{"formula": "As4CdHg3Sb4", "sg": "No. 160", "xc": "PET-OMat-S (machine-learned potential)", "remark": "doubtful: it relaxed to a cell whose proportions differ from the given one's by over 8%", "modulus of rigidity (Hill average) [GPa]": 8.92, "VRH-averaged elastic modulus E [GPa]": 22.74, "second-order elastic constant C11 [GPa]": 44.38, "second-order elastic constant C12 [GPa]": 17.62, "second-order elastic constant C13 [GPa]": 10.15, "second-order elastic constant C33 [GPa]": 14.38}
{"formula": "LiC2Se2", "sg": "C2/m", "xc": "DFT (PBEsol)", "modulus of rigidity (Hill average) [GPa]": 4.85, "VRH-averaged elastic modulus E [GPa]": 13.27, "Hill-averaged Poisson ratio": 0.367, "polycrystalline longitudinal sound velocity [km s⁻¹]": 2.738, "transverse elastic wave velocity in the polycrystal [km s⁻¹]": 1.254, "ΘD (elastic) [K]": 154.2}
{"formula": "Al3InP2Sb2", "sg": "No. 8", "xc": "PET-MAD-S 1.6 (machine-learned potential)", "modulus of rigidity (Hill average) [GPa]": 31.10, "VRH-averaged elastic modulus E [GPa]": 79.68, "frequency of the highest optical mode at Γ in the computed cell [cm⁻¹]": 385.2, "Hill-averaged Poisson ratio": 0.281, "empirical-model Hv [GPa]": 4.696, "polycrystalline longitudinal sound velocity [km s⁻¹]": 5.050}
{"formula": "Ag-Au-Zn compound Ag2AuZn3", "sg": "No. 166", "xc": "MACE-MPA-0 (machine-learned potential)", "modulus of rigidity (Hill average) [GPa]": 31.15, "VRH-averaged elastic modulus E [GPa]": 83.56, "second-order elastic constant C11 [GPa]": 121.2, "second-order elastic constant C12 [GPa]": 62.73, "second-order elastic constant C13 [GPa]": 68.28, "second-order elastic constant C33 [GPa]": 156.4}
{"formula": "As6Hf4PbSi", "sg": "No. 121", "xc": "PET-OMat-S (machine-learned potential)", "modulus of rigidity (Hill average) [GPa]": 48.94, "VRH-averaged elastic modulus E [GPa]": 127.3, "second-order elastic constant C11 [GPa]": 228.1, "second-order elastic constant C12 [GPa]": 27.64, "second-order elastic constant C13 [GPa]": 63.56, "second-order elastic constant C33 [GPa]": 192.2}
{"formula": "Mg2BeHgZn2S6", "sg": "C2", "xc": "PET-OMAD-S (machine-learned potential)", "modulus of rigidity (Hill average) [GPa]": 26.43, "VRH-averaged elastic modulus E [GPa]": 70.18, "frequency of the highest optical mode at Γ in the computed cell [cm⁻¹]": 531.3, "Hill-averaged Poisson ratio": 0.328, "polycrystalline longitudinal sound velocity [km s⁻¹]": 5.077, "transverse elastic wave velocity in the polycrystal [km s⁻¹]": 2.572}
{"formula": "Br4Rb2S", "sg": "No. 139", "xc": "PET-OMat-S (machine-learned potential)", "modulus of rigidity (Hill average) [GPa]": 4.52, "VRH-averaged elastic modulus E [GPa]": 11.51, "second-order elastic constant C11 [GPa]": 14.85, "second-order elastic constant C12 [GPa]": 4.35, "second-order elastic constant C13 [GPa]": 5.37, "second-order elastic constant C33 [GPa]": 16.86}
{"formula": "Ti-Zn-Ir compound TiZnIr2", "sg": "No. 123", "xc": "PET-OMAD-S (machine-learned potential)", "modulus of rigidity (Hill average) [GPa]": 71.27, "VRH-averaged elastic modulus E [GPa]": 193.8, "frequency of the highest optical mode at Γ in the computed cell [cm⁻¹]": 244.7, "Hill-averaged Poisson ratio": 0.359, "polycrystalline longitudinal sound velocity [km s⁻¹]": 4.672, "transverse elastic wave velocity in the polycrystal [km s⁻¹]": 2.189}
{"formula": "Zr-Ti-Ir compound ZrTiIr", "sg": "No. 74", "xc": "PET-OMAD-S (machine-learned potential)", "modulus of rigidity (Hill average) [GPa]": 53.75, "VRH-averaged elastic modulus E [GPa]": 144.8, "Hill-averaged Poisson ratio": 0.347, "polycrystalline longitudinal sound velocity [km s⁻¹]": 4.626, "transverse elastic wave velocity in the polycrystal [km s⁻¹]": 2.238, "ΘD (elastic) [K]": 290.7}
{"formula": "thallium indium bromide (TlIn3Br4)", "sg": "No. 65", "xc": "DFT (PBEsol)", "modulus of rigidity (Hill average) [GPa]": 6.45, "VRH-averaged elastic modulus E [GPa]": 17.55, "Hill-averaged Poisson ratio": 0.360, "polycrystalline longitudinal sound velocity [km s⁻¹]": 2.377, "transverse elastic wave velocity in the polycrystal [km s⁻¹]": 1.111}
{"formula": "Lu2PdAg", "sg": "P4/mmm", "xc": "PET-OMat-S (machine-learned potential)", "modulus of rigidity (Hill average) [GPa]": 32.78, "VRH-averaged elastic modulus E [GPa]": 86.62, "second-order elastic constant C11 [GPa]": 120.3, "second-order elastic constant C12 [GPa]": 61.73, "second-order elastic constant C13 [GPa]": 62.01, "second-order elastic constant C33 [GPa]": 114.2}
{"formula": "beryllium copper indium selenide (BeCuInSe3)", "sg": "No. 8", "xc": "DFT (r2SCAN)", "modulus of rigidity (Hill average) [GPa]": 30.24, "VRH-averaged elastic modulus E [GPa]": 78.75, "Hill-averaged Poisson ratio": 0.302, "polycrystalline longitudinal sound velocity [km s⁻¹]": 4.459, "transverse elastic wave velocity in the polycrystal [km s⁻¹]": 2.374}
{"formula": "calcium platinum nickel silicide (CaPtNiSi2)", "sg": "No. 119", "xc": "PET-OMat-S (machine-learned potential)", "modulus of rigidity (Hill average) [GPa]": 39.72, "VRH-averaged elastic modulus E [GPa]": 106.6, "second-order elastic constant C11 [GPa]": 177.7, "second-order elastic constant C12 [GPa]": 56.94, "second-order elastic constant C13 [GPa]": 90.02, "second-order elastic constant C33 [GPa]": 190.1}
{"formula": "BaO6S2", "sg": "No. 146", "xc": "SevenNet-0+D3(BJ) (machine-learned potential)", "modulus of rigidity (Hill average) [GPa]": 4.00, "VRH-averaged elastic modulus E [GPa]": 10.63, "second-order elastic constant C11 [GPa]": 23.38, "second-order elastic constant C12 [GPa]": 16.65, "second-order elastic constant C13 [GPa]": 1.62, "second-order elastic constant C33 [GPa]": 15.03}
{"formula": "AsBiTe4Tl2", "sg": "No. 10", "xc": "PET-OMat-S (machine-learned potential)", "modulus of rigidity (Hill average) [GPa]": 12.79, "VRH-averaged elastic modulus E [GPa]": 33.26, "Hill-averaged Poisson ratio": 0.300, "polycrystalline longitudinal sound velocity [km s⁻¹]": 2.470, "transverse elastic wave velocity in the polycrystal [km s⁻¹]": 1.320, "ΘD (elastic) [K]": 135.5}
{"formula": "Fe-Pd-Pt compound Fe4Pd3Pt", "sg": "No. 21", "xc": "EAM (force field)", "modulus of rigidity (Hill average) [GPa]": 51.54, "VRH-averaged elastic modulus E [GPa]": 141.2, "frequency of the highest optical mode at Γ in the computed cell [cm⁻¹]": 248.5, "Hill-averaged Poisson ratio": 0.370, "polycrystalline longitudinal sound velocity [km s⁻¹]": 4.621, "transverse elastic wave velocity in the polycrystal [km s⁻¹]": 2.101}
{"formula": "Sc-Zr-Rh compound ScZrRh2", "sg": "No. 225", "xc": "SevenNet-l3i5 (machine-learned potential)", "modulus of rigidity (Hill average) [GPa]": 14.65, "VRH-averaged elastic modulus E [GPa]": 42.60, "second-order elastic constant C11 [GPa]": 158.5, "second-order elastic constant C12 [GPa]": 152.8, "second-order elastic constant C44 [GPa]": 36.37, "Hill-averaged Poisson ratio": 0.454}
{"formula": "GaPSiTe", "sg": "No. 156", "xc": "rev-vdW-DF2", "modulus of rigidity (Hill average) [GPa]": 19.52, "VRH-averaged elastic modulus E [GPa]": 48.25, "second-order elastic constant C11 [GPa]": 106.2, "second-order elastic constant C12 [GPa]": 26.56, "second-order elastic constant C13 [GPa]": 16.51, "second-order elastic constant C33 [GPa]": 22.18}
{"formula": "Ba2MgCrO6", "sg": "Fm-3m", "xc": "DFT (PBEsol)", "modulus of rigidity (Hill average) [GPa]": 80.66, "VRH-averaged elastic modulus E [GPa]": 202.2, "Hill-averaged Poisson ratio": 0.253, "polycrystalline longitudinal sound velocity [km s⁻¹]": 6.346, "transverse elastic wave velocity in the polycrystal [km s⁻¹]": 3.648}
{"formula": "indium aluminum nitride (InAl4N5)", "sg": "No. 82", "xc": "PET-OMAD-S (machine-learned potential)", "modulus of rigidity (Hill average) [GPa]": 94.88, "VRH-averaged elastic modulus E [GPa]": 242.5, "second-order elastic constant C11 [GPa]": 283.0, "second-order elastic constant C12 [GPa]": 115.0, "second-order elastic constant C13 [GPa]": 146.8, "second-order elastic constant C33 [GPa]": 255.9}
{"formula": "lanthanum cobalt hydride (LaCoH6)", "sg": "No. 166", "xc": "PET-OMat-S (machine-learned potential)", "modulus of rigidity (Hill average) [GPa]": 43.95, "VRH-averaged elastic modulus E [GPa]": 108.5, "second-order elastic constant C11 [GPa]": 147.4, "second-order elastic constant C12 [GPa]": 36.38, "second-order elastic constant C13 [GPa]": 33.49, "second-order elastic constant C33 [GPa]": 115.3}
{"formula": "tungsten gallium carbide (W2GaC)", "sg": "No. 160", "xc": "MACE-MPA-0 (machine-learned potential)", "modulus of rigidity (Hill average) [GPa]": 82.19, "VRH-averaged elastic modulus E [GPa]": 217.1, "second-order elastic constant C11 [GPa]": 307.5, "second-order elastic constant C12 [GPa]": 131.9, "second-order elastic constant C13 [GPa]": 165.7, "second-order elastic constant C33 [GPa]": 271.7}
{"formula": "SrCaO2", "sg": "P4/nmm", "case": "2 + 2 superlattice", "xc": "DFT (PBEsol)", "modulus of rigidity (Hill average) [GPa]": 69.94, "VRH-averaged elastic modulus E [GPa]": 171.2, "Hill-averaged Poisson ratio": 0.224, "polycrystalline longitudinal sound velocity [km s⁻¹]": 6.749, "transverse elastic wave velocity in the polycrystal [km s⁻¹]": 4.024, "ΘD (elastic) [K]": 533.6}
{"formula": "Hf2InN", "sg": "R-3m", "xc": "MACE-MPA-0 (machine-learned potential)", "modulus of rigidity (Hill average) [GPa]": 64.52, "VRH-averaged elastic modulus E [GPa]": 167.7, "second-order elastic constant C11 [GPa]": 225.5, "second-order elastic constant C12 [GPa]": 75.45, "second-order elastic constant C13 [GPa]": 103.1, "second-order elastic constant C33 [GPa]": 246.4}